First-principles data

The (100) surface plane of Co4Ge6Mn (space group I-42m, No. 121) was studied in r²SCAN (remark: perhaps lowered by a distortion), where its γ_surf equals 1.31 J m-2.